formula & space group & method & reflectance (450 nm) [%] & reflectance (550 nm) [%] & reflectance (633 nm) [%] & reflectance (650 nm) [%] \\
\hline
CoPt2O6 & P-31m, trigonal & r²SCAN+U & 27 & 19 & 19 & 19 \\
V4Ni5Rh4 & I4/m, tetragonal & r2SCAN & 69 & 68 & 66 & 66 \\
PrScSi & I4/mmm, tetragonal & r2SCAN & 47 & 46 & 50 & 50 \\
TiNb & P4/nmm, tetragonal & r2SCAN & 49 & 51 & 57 & 59 \\
Zr12AuIn3 & P4/mmm, tetragonal & r2SCAN & 51 & 57 & 60 & 61 \\
Pd8Pt2Sb & C2/m, monoclinic & r2SCAN & 63 & 66 & 69 & 70 \\
Sr2MgPd4Si3 & P-4m2, tetragonal & r2SCAN & 45 & 62 & 64 & 64 \\
Pd2Hg5 & P4/mbm, tetragonal & r2SCAN & 55 & 56 & 60 & 61 \\
RhCuGa2 & Cmme, orthorhombic & r2SCAN & 54 & 54 & 56 & 56 \\
Y6Ir2Ge & Immm & r2SCAN & 47 & 51 & 52 & 53 \\
CrFe & Cmme, orthorhombic & r2SCAN & 60 & 62 & 62 & 62 \\
Ag & Im-3m & r2SCAN & 95 & 97 & 97 & 97 \\